Calculated properties

BaNi2As4 (Fddd) was studied in r2SCAN meta-GGA, where its formation energy per atom equals -0.56 eV atom⁻¹.
BaGeLi$_2$S$_2$Se$_2$ (C2, #5) was studied in r2SCAN meta-GGA, where its formation energy per atom equals -1.39 eV atom⁻¹.
Within r2SCAN+rVV10, CuPdS$_6$ (P$\bar{1}$, #2) is found to have a formation energy per atom of -0.13 eV atom⁻¹.
AgCdO$_2$ (C2/m, #12) was studied in r2SCAN meta-GGA, where its formation energy per atom equals -0.70 eV atom⁻¹.
Hf$_4$InN (P2/m, #10) was studied in r2SCAN meta-GGA, where its formation energy per atom equals -0.74 eV atom⁻¹.
Within r2SCAN+U, Fr3WF8 (I-42m) is found to have a formation energy per atom of -2.96 eV atom⁻¹.
Within r2SCAN+rVV10, Se$_6$TeTi$_2$ (C2/m, #12) is found to have a formation energy per atom of -0.84 eV atom⁻¹.
TaTi$_2$Zn (P4/mmm, #123) was studied in r2SCAN meta-GGA, where its formation energy per atom equals -0.10 eV atom⁻¹.
Within r2SCAN meta-GGA, Mg3Ag (Pmmn) is found to have a formation energy per atom of -0.11 eV atom⁻¹.
Within r2SCAN meta-GGA, Ba3MgRu2O9 (P63/mmc) is found to have a formation energy per atom of -2.34 eV atom⁻¹.
CoRu$_2$Ta$_3$ (Cmmm, #65) was studied in r2SCAN meta-GGA, where its formation energy per atom equals -0.30 eV atom⁻¹.
BaF$_4$Sn (R$\bar{3}$m, #166) was studied in r2SCAN meta-GGA, where its formation energy per atom equals -3.21 eV atom⁻¹.
CIrPdY$_2$ (P4/mmm, #123) was studied in r2SCAN meta-GGA, where its formation energy per atom equals -0.75 eV atom⁻¹.
Within r2SCAN meta-GGA, CaO$_{21}$P$_6$Ta$_2$ (C2/m, #12) is found to have a formation energy per atom of -2.64 eV atom⁻¹.
Within r2SCAN meta-GGA, CaRh$_2$Sc (P4/mmm, #123) is found to have a formation energy per atom of -0.72 eV atom⁻¹.
Within r2SCAN+rVV10, C$_7$H$_9$N (P4$_3$, #78) is found to have a formation energy per atom of -0.07 eV atom⁻¹.
Gd3AgSnS7 (P63) was studied in r2SCAN meta-GGA, where its formation energy per atom equals -1.60 eV atom⁻¹.
K2NaV5O14·5H2O (P-1) was studied in r2SCAN meta-GGA, where its formation energy per atom equals -1.92 eV atom⁻¹.
Cr$_2$Na$_2$S$_6$U (C2/m, #12) was studied in r2SCAN meta-GGA, where its formation energy per atom equals -1.40 eV atom⁻¹.
Within r2SCAN+rVV10, Br$_{11}$CsHg$_5$ (C2/m, #12) is found to have a formation energy per atom of -0.73 eV atom⁻¹.
Within r2SCAN meta-GGA, FeSi$_2$V$_5$ (P$\bar{4}$m2, #115) is found to have a formation energy per atom of -0.49 eV atom⁻¹.
Within r2SCAN+rVV10, Ce$_3$K$_3$Se$_8$Sn (R$\bar{3}$m, #166) is found to have a formation energy per atom of -1.67 eV atom⁻¹.
Within r2SCAN+rVV10, AsBa (P$\bar{6}$m2, #187) is found to have a formation energy per atom of -1.25 eV atom⁻¹.
C$_8$H$_{12}$N$_2$O$_4$ (P$\bar{1}$, #2) was studied in r2SCAN+rVV10, where its formation energy per atom equals -0.41 eV atom⁻¹.
Cs$_2$SbTl (Imm2, #44) was studied in r2SCAN+rVV10, where its formation energy per atom equals -0.49 eV atom⁻¹.
Ba8RhPd2 (C2/m) was studied in r2SCAN+rVV10, where its formation energy per atom equals -0.24 eV atom⁻¹.
Within r2SCAN meta-GGA, Al$_3$IrPd$_2$Y$_3$ (P$\bar{6}$2m, #189) is found to have a formation energy per atom of -0.94 eV atom⁻¹.
PdS$_4$Sn (P2/m, #10) was studied in r2SCAN+rVV10, where its formation energy per atom equals -0.39 eV atom⁻¹.
CoGa$_3$Sc$_3$Si$_2$ (P$\bar{6}$2m, #189) was studied in r2SCAN meta-GGA, where its formation energy per atom equals -0.68 eV atom⁻¹.
GePdSc$_2$ (P2$_1$/m, #11) was studied in r2SCAN meta-GGA, where its formation energy per atom equals -0.92 eV atom⁻¹.
PdRhO4 (Fdd2) was studied in r2SCAN meta-GGA, where its formation energy per atom equals -0.69 eV atom⁻¹.
Fe$_3$Ge$_2$Y (C2/m, #12) was studied in r2SCAN meta-GGA, where its formation energy per atom equals -0.38 eV atom⁻¹.